Formula	Symmetry	System	Method	Result
Cd$_{3}$Zn$_{2}$Se$_{2}$Te$_{3}$(11$\bar{2}$0)	R3m, no. 160	8.7 Å film	HSE06	computed bandgap 2.24 eV
BaPtGa(100)	P4/nmm, no. 129	4.6 Å film	HSE06	work function 1.97 eV